DFT results

Q: What does LDA give for a 5-layer stack of WS2 in AbA CaC AcA BaB AbA stacking (sites lettered from the bottom, anions in capitals) (remark: not checked against measurements)?
A: The valence band maximum relative to the vacuum above is -5.218 eV and the conduction band minimum relative to the vacuum above is -4.293 eV.

Task: estimate the r²SCAN result for a self-supporting film (orientation (110), thickness 4.05 nm) of AlNi (Pm-3m, No. 221) (20 atomic layers, 300 K, current along [001], by projection on atomic spheres).
Answer: share of the ballistic conductance (layer 7 from the top, Al/Ni) 4.9 %, share of the ballistic conductance (layer 8 from the top, Al/Ni) 4.8 %, share of the ballistic conductance (layer 9 from the top, Al/Ni) 4.8 % and share of the ballistic conductance (layer 10 from the top, Al/Ni) 4.9 %

Q: What does PBEsol give for a 2-atom Ir cluster on bare GaN(10-10) (unreacted with the surface) (remark: the same calculation in r2SCAN+rVV10 missed its lab check)?
A: The energy of the heaped or upright form less the flat-lying form is 1.95 eV.

Task: estimate the ωB97M-V//ωB97X-D3(BJ) result for gas-phase negative ion formation via e⁻ + ZrF2(OH) → ZrF(OH)⁻ + F (remark: not checked against measurements).
Answer: thermochemical threshold energy at 0 K 6.10 eV

Q: What does LAK on r2SCAN geometries give for a Zn atom (bonded to 5 O at 1.95 to 2.31 Å) in amorphous InGaZnO4 quenched at 3 K/ps (defect-free, quenched sample 5) (remark: such values missed their lab check; a learned potential made the glass)?
A: The quadrupole coupling C_Q of ⁶⁷Zn is -15.8 MHz.

Task: estimate the RPBE on rescaled rev-vdW-DF2 geometries result for stepped Ir(211) with one Ir atom at a depth of 2.2 Å replaced by In (remark: the same calculation in rev-vdW-DF2 missed its lab check on pure metals).
Answer: substitution energy (In taken from gaseous InH3 minus 3/2 H2, Ir returned to solid Ir) -1.22 eV and segregation energy (from the like site 4.6 Å deep, negative if this site is favored) -0.41 eV

Q: What does optB88-vdW//rev-vdW-DF2 give for the (111) surface of CuAl (C2/m) (outer planes as cut: AlCu/Cu/Al2/Cu2 at depths of 0.0/0.3/1.1/1.4 Å, axes: 12.1 × 4.1 × 6.9 Å) (remark: not checked against measurements)?
A: The work function is 4.6 eV.

Q: What does PBEsol on r2SCAN geometries give for an O vacancy (3.9 Å into the amorphous Al2O3 from the electrode's outer plane; nearest its centre are Al at 2.2 Å, Al at 2.2 Å and O at 2.3 Å) in a stack of TiN(001)/a-Al2O3/TiN(001) stack with 5.2 extra O atoms per nm² (remark: atoms' shifts narrowly missed their lab check; one small model of the interface; the stack has a lower, rebuilt form)?
A: The initial-state Al 2p binding-energy shift caused by the defect (one atom 2.2 Å from the defect's centre, the lower in value of 2 sorts there) is 0.05 eV, the initial-state Al 2p binding-energy shift caused by the defect (one atom 2.2 Å from the defect's centre, the higher in value of 2 sorts there) is 0.36 eV, the initial-state O 1s binding-energy shift caused by the defect (one atom 2.3 Å from the defect's centre) is 0.20 eV, the initial-state Al 2p binding-energy shift caused by the defect (one atom 2.4 Å from the defect's centre) is 0.33 eV, the initial-state O 1s binding-energy shift caused by the defect (one atom 2.4 Å from the defect's centre) is 0.22 eV and the initial-state O 1s binding-energy shift caused by the defect (one atom 2.7 Å from the defect's centre, the lower in value of 2 sorts there) is 0.44 eV.

Task: estimate the transition-state theory on RPBE//r2SCAN+rVV10 result for the reaction MoCl4* → MoCl3* + Cl* (further dissociation; following MoCl5 → MoCl4* + Cl*; the grafted Mo is bonded to one Ru of the surface) on clean Ru(0001) (1.01 nm² cell) (remark: not checked against measurements).
Answer: log10 of the rate constant of crossing the barrier in s⁻¹ (100 °C) 10.2, log10 of the rate constant of crossing the barrier in s⁻¹ (200 °C) 10.8, log10 of the rate constant of crossing the barrier in s⁻¹ (300 °C) 11.2 and log10 of the rate constant of crossing the barrier in s⁻¹ (400 °C) 11.4

Task: estimate the transition-state theory on rev-vdW-DF2//r2SCAN+rVV10 result for the etch step (*Si)2(*SiH)Si(OH) + H2O(g) → (*Si)(*SiH)Si(OH)2 + *SiH (H2O breaking the Si-Si back bond) on H-Si(100) surface (2×1, 1 H on each dimer atom) (1.18 nm² cell) (remark: r2SCAN+rVV10 missed its lab check on barriers).
Answer: log10 of the rate of crossing the barrier in s⁻¹ (from the gas at 1 Torr, per free site, 25 °C) -16.6, log10 of the rate of crossing the barrier in s⁻¹ (from the gas at 1 Torr, per free site, 250 °C) -8.8, log10 of the rate of crossing the barrier in s⁻¹ (from the gas at 1 Torr, per free site, 600 °C) -4.5, log10 of the rate constant of crossing the barrier in s⁻¹ (from the adsorbed state, 25 °C) -13.8, log10 of the rate constant of crossing the barrier in s⁻¹ (from the adsorbed state, 250 °C) -3.1 and log10 of the rate constant of crossing the barrier in s⁻¹ (from the adsorbed state, 600 °C) 2.5

Task: estimate the HSE06 result for sodium in an interstitial position (Na_i) in zinc-blende BN (charge +1).
Answer: on-site force constant of Na (in any direction) 46.3 eV/Å²

Q: What does ωB97M-V/SMD//B3LYP-D4 give for the aqueous cleavage of the Si-C bond of SiF3-CH3 (a cluster model of a low-k organosilicate) by HF (1 further explicit water, etchant at 1 mol/L, associative path) (remark: this method missed its lab check)?
A: The gas-phase electronic part of the Gibbs energy barrier at 25 °C is 161.1 kJ/mol, the continuum solvation part of the Gibbs energy barrier at 25 °C is -57.6 kJ/mol, the zero-point part of the Gibbs energy barrier at 25 °C is -1.1 kJ/mol, the thermal enthalpy part of the Gibbs energy barrier at 25 °C is -0.8 kJ/mol and the entropic (-TΔS) part of the Gibbs energy barrier at 25 °C is 44.2 kJ/mol.

Task: estimate the r2SCAN+rVV10 result for the etch step (*O)2SiF2 + CH3F(g) → (*O)SiF3 + *OCH3 (CH3F breaking the Si-O back bond) on α-quartz SiO2(0001) slab at a geminal hydroxyl coverage of 9.7 OH/nm² (1.44 nm² cell) (remark: this method missed its lab check on barriers).
Answer: activation barrier (from the adsorbed state) 3.14 eV, transition-state energy (relative to the separated reactants) 2.70 eV and reverse barrier (from an intermediate) 1.41 eV

Q: What does ωB97M-V//ωB97X-D3(BJ) give for gaseous Ge(OH) (name: hydroxogermanium)?
A: The Ge 4p share of the orbital emptied by vertical ionization is 92 % and the root-mean-square radius of the orbital emptied by vertical ionization is 1.7 Å.

Q: What does HSE06 give for carbon-site oxygen paired with a vacant carbon site (OC–VC) in 3C-SiC (F-43m, No. 216) (in the lowest form on its migration path) (remark: a rival form or path lies close; not checked against measurements)?
A: The relaxation volume (charge +2, Fermi level at the valence band top) is -2.0 Å³ and the relaxation volume (charge +2, Fermi level at the conduction band bottom) is -2.8 Å³.

Q: What does rev-vdW-DF2//r2SCAN+rVV10 give for the reaction Zn(NMe2)* + Cl* → Zn vacancy + ZnCl(NMe2)(g) at a top Zn atom (originally bonded to 4 Cl) on δ-ZnCl2(100) (1.82 nm² cell) (remark: not checked against measurements)?
A: The desorption energy of the etch product is 2.82 eV.